DFT results

1. HfTaMo4 in F-43m: DFT-PBE formation energy -0.07 eV atom⁻¹